First-principles data

With r2SCAN shifted to the HSE06 gap, we obtain for CmSbO4 in No. 14 a long-wavelength index of refraction of 2.02, an ε∞ of 4.07, a 589 nm refractive index of 2.06, a long-wavelength refractive-index anisotropy of 0.046, a birefringence Δn at 589 nm of 0.048 and an Abbe value of 33.